DFT results

Sn3Sb2Se3Te3 (C2/m) was studied in r2SCAN, where its volume equals 30.1 Å³/atom.
Within r2SCAN+D3(BJ), C18H4F4N4S4 (P-1) (at 1 GPa) is found to have a hole mass (harmonic mean over directions) of 1.512 m_e.
InAgSe2 (P4_2/m) (+1% uniaxial strain along [100], other dimensions held) was studied in PBEsol (remark: doubtful), where its hole mass (harmonic mean over directions) equals 0.758 m_e.
NbInO4 (C2/c) (on the lattice of BiNbO4) was studied in HSE06, where its onset of strong absorption (10 per μm) equals 4.210 eV, its reflectance at 589 nm equals 14.63 %, its refractive index at 589 nm equals 2.239, its extinction coefficient at 589 nm equals 0.000, its refractive index at 193 nm equals 2.328 and its extinction coefficient at 193 nm equals 1.360.
Within rev-vdW-DF2, Re2TaS4Se2 (P3m1) is found to have a volume of 20.0 Å³/atom.
Within PBEsol, Cr2CoSe4 (C2/m) (-1.5% biaxial strain in the (001) plane) is found to have a net moment of 0.83 μB/atom.
alpha-Li3Sb (+2.4% biaxial strain in the (0001) plane) was studied in PET-MAD-S 1.6 (machine-learned potential), where its energy relative to the unstrained cell equals 5.942 meV/atom and its mean in-plane stress, positive in tension equals 1.909 GPa.
Within r2SCAN+rVV10, AlPtLaGe (Cmcm) is found to have a density of states within about 0.2 eV of the Fermi level of 0.580 states/eV per atom.